Simulation summary

Q: What does r2SCAN give for the 193Ir Mössbauer spectrum of HfTiIr2 (Cmcm)?
A: The quadrupole splitting (Ir) is -0.76 mm/s, the field gradient Vzz (Ir) is -4.85 ×10²¹ V/m² and the field gradient's asymmetry (Ir) is 0.34.

Q: What does r2SCAN give for the 193Ir Mössbauer spectrum of RhIr2Al8 (Immm)?
A: The quadrupole splitting (Ir) is -1.91 mm/s, the field gradient Vzz (Ir) is -11.0 ×10²¹ V/m² and the field gradient's asymmetry (Ir) is 0.89.

Task: estimate the r2SCAN+rVV10 result for the 197Au Mössbauer spectrum of RbAuSeS2 (C2/c).
Answer: quadrupole splitting (Au) -5.81 mm/s, field gradient Vzz (Au) -54.7 ×10²¹ V/m² and field gradient's asymmetry (Au) 0.05

Task: estimate the r2SCAN result for the 193Ir Mössbauer spectrum of YMg5Ir2 (Immm).
Answer: quadrupole splitting (Ir) -1.06 mm/s, field gradient Vzz (Ir) -6.88 ×10²¹ V/m² and field gradient's asymmetry (Ir) 0.06

Q: What does r2SCAN give for the 197Au Mössbauer spectrum of NbPdAu (Pnma)?
A: The quadrupole splitting (Au) is -0.35 mm/s, the field gradient Vzz (Au) is -3.04 ×10²¹ V/m² and the field gradient's asymmetry (Au) is 0.76.

Q: What does r2SCAN give for the 193Ir Mössbauer spectrum of Ca2RuIrGe2 (Ibam)?
A: The quadrupole splitting (Ir) is 2.49 mm/s, the field gradient Vzz (Ir) is 14.0 ×10²¹ V/m² and the field gradient's asymmetry (Ir) is 0.99.

Task: estimate the r2SCAN result for the 193Ir Mössbauer spectrum of Sc2RhIr (P4/mmm).
Answer: quadrupole splitting (Ir) -0.18 mm/s, field gradient Vzz (Ir) -1.17 ×10²¹ V/m² and field gradient's asymmetry (Ir) 0.00

Task: estimate the r2SCAN result for the 193Ir Mössbauer spectrum of Ni4IrSn (C2/m).
Answer: quadrupole splitting (Ir) 0.50 mm/s, field gradient Vzz (Ir) 2.96 ×10²¹ V/m² and field gradient's asymmetry (Ir) 0.74